Calculated properties

Compound; Space group; Theory; Energy of formation [eV/atom]
Na2KSb; Fm-3m; r2SCAN+rVV10; -0.59
ordered Ga0.5Al1.5O3; Cm; HSEsol; -2.93
Zr3GeO8; P-43m; DFT (r2SCAN); -3.28
RuC16S7F48; Cm; r2SCAN+rVV10; -1.15
Fe2HgO4; Fd-3m; r2SCAN+U; -1.29
AlRuCoSi; P2_1; DFT (r2SCAN); -0.51
CsAgTeSe2; C2/m; r2SCAN+rVV10; -0.56
Nb3HfGe4Sb3Te; P4mm; DFT (r2SCAN); -0.43